First-principles data

[HSE06 hybrid DFT] Na4BaAs2 (space group R-3m): theoretical VBM–CBM gap = 1.24 eV